Computed values

r²SCAN+rVV10 gives the (0 0 1) surface of Ag16Zn8CrSn7Te8S24 [Cm] a surface energy σ of 0.6 J m⁻².